First-principles data

Calculations on Er on Ga's site in ZnInGaO4 (space group R3m) (ordered model, neutral, 1e20 defects/cm³) with HSE06 (partly with r2SCAN force constants) + T-matrix and Boltzmann transport (remark: the same calculation in r2SCAN missed its lab check; the real, disordered material conducts heat much less well) yield an average defect scattering rate of 1 THz phonons from mass contrast alone of 0.20 ns⁻¹ and an average defect scattering rate of 1.5 THz phonons from mass contrast alone of 1.3 ns⁻¹.

With collision-limit rate theory on ωB97M-V//ωB97X-D3(BJ), we obtain for the gas-phase protolysis MoOCl3 + H2O2 → MoO(OOH)Cl2 + HCl (remark: this method missed its lab check on rates; no saddle was found, and the real rate may be far lower; a second search found a slower path, over a saddle) a base-10 logarithm of an upper limit to the limiting high-pressure rate constant k_∞ in cm³ molecule⁻¹ s⁻¹ at 100 °C of -9.4, a base-10 logarithm of an upper limit to the limiting high-pressure rate constant k_∞ in cm³ molecule⁻¹ s⁻¹ at 200 °C of -9.5, a base-10 logarithm of an upper limit to the limiting high-pressure rate constant k_∞ in cm³ molecule⁻¹ s⁻¹ at 300 °C of -9.5 and a base-10 logarithm of an upper limit to the limiting high-pressure rate constant k_∞ in cm³ molecule⁻¹ s⁻¹ at 400 °C of -9.6.

Calculations on one S atom on free-standing monolayer h-BN with a 21.8° tilt grain boundary of pentagons and heptagons containing B–B bonds (relaxed defect not equivalent on both faces, the upper face chosen by convention) with r2SCAN+rVV10 (remark: barely checked against measurements; a lower site may be missing) yield a binding energy at the most stable site (relative to the free atom, positive if bound) of 3.54 eV and a change in adsorption energy from the pristine sheet to the deepest site, negative if more strongly bound of -2.79 eV.

Calculations on a (111)-oriented rock-salt SrO/BaO superlattice (layers 2 and 2 cation planes thick, unstressed R-3m cell, pseudo-cubic axes ordered a ≤ b ≤ c, one domain at 0 K, strain held fixed) with r2SCAN+rVV10 with PBEsol's Born charges and ε∞ (remark: not checked against measurements) yield a lowest principal static dielectric constant of 27.4, a second-largest principal static dielectric constant of 30.0 and a static dielectric constant κ along the highest-permittivity principal axis of 30.0.

Calculations on NF3 adsorbed on the clean Al(111) surface (coverage 0.91 per nm², reacted: split into N (on Al) and 3 × F (on Al), 3 F-N bonds opened) with rev-vdW-DF2 (remark: the same calculation in r2SCAN+rVV10 missed its lab check; other products may be lower) yield an adsorption energy of the reacted state relative to the gas-phase molecule (negative if exothermic) of -12.79 eV.

With DFT (r2SCAN), we obtain for a Ga atom (bonded to 5 O at 1.87 to 2.00 Å) in a-In–Ga–Zn–O with cation ratio In:Ga:Zn = 1:4:1 (quenched sample no. 6, free of defects) (remark: such values missed their lab check; a learned potential made the glass) a ⁷¹Ga quadrupole coupling constant (C_Q) of 9.0 MHz and a η_Q of 0.78.

Calculations on the reaction Ru(EtCp)(dmpd)* → Ru(CH3C(CH2)CHC(CH2)CH2)(EtCp)* + H* on Ru(10-15) precovered with 5.9 CO per nm² (1.69 nm² cell, dmpd: 2,4-dimethylpentadienyl) with harmonic transition-state theory on RPBE//rev-vdW-DF2 (remark: may be too fast, as any rise to the separated fragments isn't counted; the reactant is unbound in this method, so this means little) yield a log10 k_fwd (s⁻¹) at 200 °C of 12.6, a log10 k_fwd (s⁻¹) at 300 °C of 12.7 and a log10 k_fwd (s⁻¹) at 400 °C of 12.8.

Calculations on one impact of a neutral 25 eV Ar atom on Si(111), with one H on each top Si atom, after 5.2 exchanges per nm² of H for Cl (incident along the normal, aimed at a point 0.1 Å from the highest Si atom, on a line that passes 0.10 Å from H 1.5 Å above the top and 0.10 Å from Si at the top, slab at 0 K) with r2SCAN+rVV10 on r2SCAN geometries (remark: not checked against measurements; one trajectory, not a mean) yield a total-energy difference, final state (relaxed slab, departed species at rest) minus initial state (undisturbed slab, free projectile) of 9.19 eV.

With hybrid DFT (HSE06), we obtain for Ge on Si's site next to a vacancy of O in α-quartz SiO2 (space group P3221) (net spin 1 μB at charge +1 and 0 μB at charge 0, in a metastable form at charge +1) (remark: one charge is never the lowest (negative U); such values missed their lab check) a photoluminescence linewidth at 0 K for recombination of a conduction-band electron with the defect in charge state +1 of 0.76 eV.

With r2SCAN on r2SCAN+rVV10 geometries, we obtain for a surface Hf atom (bonded to 7 O, and to Cl of the adsorbate; 3.3 Å below the adsorbate-free surface's top heavy atom) beside intact adsorbed SiMeCl3 on amorphous HfO2 with a surface OH density of 6.7 nm⁻² (0.84 nm⁻² coverage) (remark: one small patch, and a learned potential made the glass; at best metastable, as a reacted form is lower; a bond of the surface opens) a net Bader charge of the hafnium atom in the ground state of 2.64 e and a Bader charge on Hf in the core-hole state, including the charge of the hole of 2.77 e.

With r2SCAN+rVV10, we obtain for a supported cluster of 6 bismuth atoms on bare β-Si3N4(0001) (unreacted adsorbed state) (remark: this method missed its lab check; a larger cell may hold a lower, longer shape; the surface is metastable, as it has a lower form) a flat-lying to heaped or upright conversion energy of 1.66 eV.

Calculations on an O atom (bonded to 4 In; 2.95 Å from the defect) at interstitial H (charge -1; as H on metal; nearest metals In at 1.9 Å, Zn at 2.0 Å, In at 2.2 Å, In at 3.0 Å and In at 3.4 Å) in a-InZnO (In:Zn = 1:1) with DFT (r2SCAN) (remark: not checked against measurements; a learned potential made the glass; usually not the lowest form at this charge; includes a lasting rearrangement of the glass; without the cell's charged background, about 0.2 eV higher per unit of positive charge; with the core hole its sign may differ) yield an initial-state contribution to the O 1s binding energy shift from the average over O atoms in the defect-free film of -0.07 eV and an initial-state oxygen 1s core-electron binding energy minus that of the same atom without the defect of -0.20 eV.

Calculations on an O atom (bonded to 2 In and 2 Zn at 1.99 to 2.37 Å) in a-InZnO (In:Zn = 2:1) (quenched sample no. 7, free of defects) with DFT (r2SCAN) (remark: such values missed their lab check; a learned potential made the glass) yield an oxygen-17 quadrupolar coupling C_Q of 3.47 MHz and a η_Q of 0.73.

Calculations on an extra Cr atom in hydrogenated amorphous silicon carbonitride (SiCN:H) with 39% H (charge 0, mean over cells' lowest sites) with HSE06 on r2SCAN geometries (remark: not checked against measurements; the glass is a bond-switching model) yield an incorporation energy relative to an isolated Cr atom of -1.46 eV.

Calculations on CCHCHCC on Al/Cu-terminated η2-CuAl(001) (axis setting b < c < a) with rev-vdW-DF2 yield a net atoms-in-molecules (AIM) charge of the adsorbate of -2.64 e, a work-function difference between the surface with and without the adsorbate, one adsorbate per 1.23 nm² of -0.04 eV and a highest harmonic vibrational frequency of the adsorbate of 3084 cm^-1.

With HSE06 on r2SCAN geometries, we obtain for an In atom (bonded to 5 O; 3.99 Å from the defect) at an O vacancy (charge 0; the missing O was bonded to 2 Ga and 1 Zn; nearest metals Ga at 1.5 Å, Zn at 1.8 Å, In at 2.5 Å, Ga at 3.0 Å and Zn at 3.2 Å) in a-In–Ga–Zn–O with cation ratio In:Ga:Zn = 2:3:1 (remark: such values missed their lab check, which had only other elements; a learned potential made the glass) a ¹¹⁵In quadrupolar coupling constant C_Q of -374 MHz.